crystal, symmetry, case, theory, remark, result, measured
molybdenum diarsenide, C2/m, -, DFT-r2SCAN, -, superconducting gap 0.10 meV; London penetration depth 85 nm; coherence length 580 nm; Sommerfeld coefficient with phonon enhancement 3.2 mJ/(K² mol of formula units); states of both spins at Fermi level 0.31 per eV per atom; plasma energy 2.8 eV, -
dihafnium silicide, I4/mcm, at T = 600 K, DFT-r2SCAN, "metallic, and in good metals electrons carry most of the heat; by r2SCAN, their part is 32 W/(m K) at 300 K; the lattice part leaves out scattering by electrons, so may be too high", lattice thermal conductivity 21 W/(m K); isotopically pure lattice thermal conductivity 22 W/(m K); lattice thermal conductivity in 100 nm grains 11 W/(m K); lattice thermal diffusivity 9.4 mm²/s; isochoric heat capacity 2.19 MJ/(m³ K); heat capacity weighted anharmonic linewidth percent of frequency 0.50, -
copper aluminum ditelluride, I-42d, at T = 300 K, r2SCAN+rVV10, -, lattice thermal conductivity (a) 11 W/(m K); lattice thermal conductivity (b) 11 W/(m K); lattice thermal conductivity (c) 11 W/(m K), thermal conductivity = 0.032 W/(cm K) (chalcopyrite)
bismuth niobate, C2/c, conduction electrons, HSE06 + SOC, -, Seebeck coefficient at 300 K (doping 1e+18 per cm³) -661 μV/K; Seebeck coefficient at 300 K (doping 1e+19 per cm³) -463 μV/K; Seebeck coefficient at 300 K (doping 1e+20 per cm³) -270 μV/K; Seebeck coefficient at 300 K (doping 1e+21 per cm³) -107 μV/K, -
SrAg2ScF8, P-1, -, DFT-r2SCAN, has imaginary modes; without LO-TO splitting, highest zone-center phonon frequency 481 cm-1, -
In3CrS6, R3, -, r2SCAN and PBEsol+U, signs depend on the cell's orientation, piezoelectric strain coefficient (d11) -1.8 pC/N; piezoelectric strain coefficient (d14) -0.7 pC/N; piezoelectric strain coefficient (d15) -0.2 pC/N; piezoelectric strain coefficient (d22) -1.2 pC/N; piezoelectric strain coefficient (d31) -0.4 pC/N; piezoelectric strain coefficient (d33) 2.6 pC/N, -
Co₃FeO₈, Cc, -, r2SCAN+U, without LO-TO splitting, highest zone-center phonon frequency 683 cm-1, -
BaGe₃Mg₄, P4/mmm, conduction electrons, HSE06 + SOC, -, Seebeck coefficient at 600 K (doping 1e+18 per cm³) 37 μV/K; Seebeck coefficient at 600 K (doping 1e+19 per cm³) 33 μV/K; Seebeck coefficient at 600 K (doping 1e+20 per cm³) -11 μV/K; Seebeck coefficient at 600 K (doping 1e+21 per cm³) -39 μV/K, -
CF₂ScY, P3m1, at T = 300 K, DFT-r2SCAN, -, lattice thermal conductivity 4.8 W/(m K); isotopically pure lattice thermal conductivity 4.8 W/(m K); lattice thermal conductivity in 100 nm grains 3.8 W/(m K); lattice thermal diffusivity 1.9 mm²/s; isochoric heat capacity 2.60 MJ/(m³ K); heat capacity weighted anharmonic linewidth percent of frequency 3.4, -
CuInS₃Zr, Cmcm, hole transport, HSE06 + SOC, -, Seebeck coefficient at 900 K (doping 1e+18 per cm³) 607 μV/K; Seebeck coefficient at 900 K (doping 1e+19 per cm³) 433 μV/K; Seebeck coefficient at 900 K (doping 1e+20 per cm³) 241 μV/K; Seebeck coefficient at 900 K (doping 1e+21 per cm³) 83 μV/K, -
Al₂GaSb₃, Cc, hole transport, r2SCAN + SOC, "The undoped crystal's own electrons and holes change the coefficient by 10 μV/K or more up to 10¹⁸ per cm³ at 900 K, and the second set's often at heavier doping and lower temperature too. Those values hang on the gap, and on giving electrons and holes the same relaxation time. r2SCAN usually makes a gap too narrow. HSE06 gives these bands a gap of 1.35 eV", Seebeck coefficient at 900 K (doping 1e+18 per cm³) 553 μV/K; Seebeck coefficient at 900 K (doping 1e+19 per cm³) 385 μV/K; Seebeck coefficient at 900 K (doping 1e+20 per cm³) 203 μV/K; Seebeck coefficient at 900 K (doping 1e+21 per cm³) 80 μV/K, -
yttrium oxide hydroxide nitrate, P2₁, -, DFT-r2SCAN, -, electronic permittivity 2.92; ionic permittivity 5.46; refractive index 1.71; birefringence 0.054; reflectance below the gap 0.069; electronic polarisability 25.4 Å³ per formula unit, -
lonsdaleite silicon, -, -, DFT-r2SCAN, -, band gap's slope at 300 K (by vibrations at a fixed lattice) -0.20 meV/K; band gap's zero point shift (by vibrations at a fixed lattice) -54 meV; band gap's shift at 300 K (by vibrations at a fixed lattice) -89 meV, -
MnSe₂Zn, P3m1, -, r2SCAN and PBEsol+U, signs depend on the cell's orientation, piezoelectric stress coefficient (e15) 0.06 C/m²; piezoelectric stress coefficient (e22) -0.07 C/m²; piezoelectric stress coefficient (e31) 0.06 C/m²; piezoelectric stress coefficient (e33) -0.07 C/m², -
ZnAl4S7, Pmn21, at 600 K, r2SCAN+rVV10, -, frequency below which heat is carried in 100 nm grains (50%) 49 cm-1; frequency below which heat is carried in 100 nm grains (90%) 199 cm-1, -
AgKSe, P4/nmm, -, HSE06 + SOC, -, "undoped conductivity over relaxation time (a, 900 K) 0.0017 ×10¹⁸ per Ω m s; undoped conductivity over relaxation time (c, 900 K) 0.0012 ×10¹⁸ per Ω m s", -